DFT results

compound	symmetry	system	theory	result
monoclinic Sn7Ga2O6	C2/m	-	PBEsol	density of states within about 0.4 eV of the Fermi level 0.225 states/eV per atom
monoclinic Sn4Ge7C5	Pm	-	HSE06	density of states within about 0.4 eV of the Fermi level 0.201 states/eV per atom
orthorhombic PbZrO3	Amm2	-	r²SCAN+SOC	mean electron effective mass 0.39 m_e
trigonal SrY2S3	P-3m1	started as P-3m1 (form 2)	rSCAN	calculated band gap 0.00 eV